Computed values

When cubic Ra2CdReO6 (space group No. 225) is calculated with r2SCAN shifted to the HSE06 gap, the efficiency of an ideal solar cell 0.5 μm thick by direct absorption is 19.0 %.